When an O atom (bonded to 1 In, 1 Ga and 2 Zn; 3.59 Å from the defect) at an O vacancy (charge +2; the missing O was bonded to 1 In, 1 Ga and 2 Zn; nearest metals Zn at 1.9 Å, Ga at 2.1 Å, Zn at 2.5 Å, In at 3.0 Å and Ga at 3.1 Å) in InGaZnO4 in the amorphous phase is calculated with DFT (r2SCAN) (remark: not checked against measurements; a learned potential made the glass; without the cell's charged background, about 0.2 eV higher per unit of positive charge; with the core hole its sign may differ), the O 1s XPS binding energy shift (initial-state approximation) referenced to the mean of all O sites in the defect-free film is 0.07 eV and the initial-state contribution to the O 1s binding energy shift, referenced to the same atom with no defect present is 0.06 eV. When an O atom (bonded to 4 In; 3.84 Å from the defect) at interstitial H (charge -1; as H on metal; nearest metals In at 1.8 Å, Ga at 2.4 Å, In at 2.6 Å, In at 3.2 Å and Zn at 3.4 Å) in a-InGaZnO (In:Ga:Zn = 2:1:1) is calculated with DFT (r2SCAN) (remark: not checked against measurements; a learned potential made the glass; usually not the lowest form at this charge; includes a lasting rearrangement of the glass; without the cell's charged background, about 0.2 eV higher per unit of positive charge; with the core hole its sign may differ), the O 1s XPS binding energy shift (initial-state approximation) referenced to the mean of all O sites in the defect-free film is 0.00 eV and the initial-state contribution to the O 1s binding energy shift, referenced to the same atom with no defect present is -0.03 eV.